Calculations on BaPbTi2O6 [P4mm] with PBEsol yield a formation energy per atom of -2.80 eV atom⁻¹. Calculations on Y2IrPdC [P4/mmm] with PET-OMat-S (machine-learned potential) yield a bulk modulus B0 of 119 GPa.